NH2/NH-terminated amorphous Si3N4 (4.3 NH2/nm², 4.3 NH/nm²), HfCl4 adsorbed on a full inhibitor layer of dichlorodimethylsilane (bound by SiMe2Cl2 + H* → SiC2H6Cl* + HCl; 2.6 per nm²), 1.16 nm² cell by transition-state theory on HSE06-D3(BJ)//r2SCAN+rVV10 (remark: not checked against measurements; one patch of a glass that a learned potential made; the slab has a lower form; with estimated vibrations) -> Arrhenius activation energy of molecular desorption (250 °C) 0.76 eV, log10 of the rate constant of molecular desorption in s⁻¹ (150 °C) 10.4, log10 of the rate constant of molecular desorption in s⁻¹ (250 °C) 12.2
pristine Ru(0001), RuO4 adsorbed on a full inhibitor layer of hexafluoroacetylacetone (enol) (bound by Hhfac → C5HO2F6* + ½ H2; 2.5 per nm²), less one molecule per cell,, 1.57 nm² cell by transition-state theory on r2SCAN+rVV10 (remark: not checked against measurements; with estimated vibrations) -> Arrhenius activation energy of molecular desorption (250 °C) 4.64 eV, log10 of the prefactor of molecular desorption in s⁻¹ (250 °C) 17.7, log10 of the rate constant of molecular desorption in s⁻¹ (150 °C) -37.6, log10 of the rate constant of molecular desorption in s⁻¹ (250 °C) -27.0, log10 of the rate constant of molecular desorption in s⁻¹ (350 °C) -19.8